Simulation summary

Cd4Te3S in Pmm2, electrons
functional: r²SCAN + spin-orbit coupling
Seebeck coefficient at 300 K and a carrier concentration of 1e+18 cm⁻³: -208 μV K⁻¹
Seebeck coefficient at 300 K and a carrier concentration of 1e+19 cm⁻³: -71 μV K⁻¹
Seebeck coefficient at 300 K and a carrier concentration of 1e+20 cm⁻³: -22 μV K⁻¹

montebrasite (LiAl(PO4)(OH))
functional: r²SCAN
mean on-site force constant Φii of Li: 64 N/m
mean on-site force constant Φii of Al: 323 N/m
mean on-site force constant Φii of H: 274 N/m
mean on-site force constant Φii of P: 1060 N/m
mean on-site force constant Φii of O: 390 N/m

TlCu2TaS4 in Ama2, electrons
functional: r²SCAN + spin-orbit coupling
peak relaxation-time-normalized power factor at 300 K: 7.1 ×10¹⁰ W/(m K² s)
peak relaxation-time-normalized power factor at 600 K: 16 ×10¹⁰ W/(m K² s)
peak relaxation-time-normalized power factor at 900 K: 20 ×10¹⁰ W/(m K² s)

tetragonal AlCrRhO6 in P42nm, at 300 K
functional: r²SCAN
size of cubic forces relative to harmonic forces in per cent for classical thermal motion: 13
100 × τ_4ph⁻¹/τ_total⁻¹ for heat-carrying modes: 3
percentage contribution of tunneling to thermal conductivity: 2